Crystal, Space group, System, Functional, Mean atomic volume [Å³/atom]
CoFe₂, "I4/mmm, No. 139", P = 12 GPa, MEAM (force field), 11.1
PtRh₂Nb, "P4/mmm, No. 123", -, TM, 14.7